Calculated properties

At the r2SCAN+D3 level, CuI in P4/nmm shows a magnetic moment of 0.00 μB/atom.
At the DFT-PBE level, Ru₆U₅Ge₆ in Im3̄m shows a magnetic moment of 0.49 μB/atom.